Simulation summary

Formula  System  Theory  E$_{kin}$,⊥ of the Sb atom at 15.53 fs [eV]  E$_{kin}$,⊥ of the Sb atom at 32.18 fs [eV]  E$_{kin}$,⊥ of the Sb atom at 47.83 fs [eV]  E$_{kin}$,⊥ of the Sb atom at 69.57 fs [eV]  E$_{kin}$,⊥ of the Sb atom at 95.33 fs [eV]  E$_{kin}$,⊥ of the Sb atom at 125.38 fs [eV]
(110) face of GaSb with no adsorbed species  recoil ejection of Sb from the surface, PKA: outermost Sb with 3 Sb–Ga bonds to the surface, E$_{PKA}$ = 7.927 eV, direction: outward normal, cell: 1.58 nm², temperature: 0 K, one trajectory  r²SCAN molecular dynamics  7.23  5.76  4.38  3.07  2.01  1.42